Computed values

Calculations on the Hf3C2O(1 0 3) surface (space group Immm) with r²SCAN yield a surface energy per unit area of 1.83 J/m².